First-principles data

monoclinic Sr5CaO6 (space group C2/m) was studied in PBEsol+D3(BJ) (remark: doubtful: it includes the strain energy of another functional's geometry), where its formation energy from the elements equals -2.9 eV/atom.
Within HSE06, tetragonal MnFe2Al3 (space group P4/mmm) (remark: doubtful: it relaxed to a cell whose proportions differ from the given one's by over 8%) is found to have a formation energy from the elements of -0.2 eV/atom.
Within r2SCAN, AgCNO (space group Pnnm) is found to have a formation energy from the elements of -0.2 eV/atom.
Within LDA, PtCu5Al (space group R3m) (remark: doubtful: it includes the strain energy of another functional's geometry) is found to have a formation energy from the elements of 0.0 eV/atom.
ZrTaPt8 (space group Cmmm) was studied in HSE06, where its formation energy from the elements equals -0.4 eV/atom.
Within r2SCAN, tetragonal Sn3SeTe2 (space group I4/mmm) is found to have a formation energy from the elements of -0.3 eV/atom.
orthorhombic TaCr5 (space group Cmmm) was studied in SevenNet-l3i5 (machine-learned potential), where its formation energy from the elements equals 0.1 eV/atom.
BaRuPtO6 (space group P-31c) was studied in r2SCAN, where its formation energy from the elements equals -1.4 eV/atom.
Within RPA@r2SCAN, trigonal NbW2S5Se (space group P3m1) is found to have a formation energy from the elements of -0.8 eV/atom.
orthorhombic perovskite YGaO3 was studied in TPSS (remark: doubtful: it includes the strain energy of another functional's geometry), where its formation energy from the elements equals -2.8 eV/atom.
Within PBEsol, monoclinic K2RuO2F4 (space group C2/m) is found to have a formation energy from the elements of -2.0 eV/atom.
rhombohedral LaYP2 (space group R-3m) was studied in rMS-RPBEl, where its formation energy from the elements equals -1.7 eV/atom.
Hf2TlC (space group P63/mmc) was studied in HSE06 (remark: doubtful: it includes the strain energy of another functional's geometry), where its formation energy from the elements equals -0.8 eV/atom.
tetragonal TaV2Nb2Si10 (space group I4/mmm) was studied in optPBE-vdW (remark: doubtful: it includes the strain energy of another functional's geometry), where its formation energy from the elements equals -0.3 eV/atom.
post-perovskite CaRhO3 was studied in r2SCAN, where its formation energy from the elements equals -2.0 eV/atom.
Within GAM, hexagonal Ti4InSnC2 (space group P-6m2) is found to have a formation energy from the elements of -0.4 eV/atom.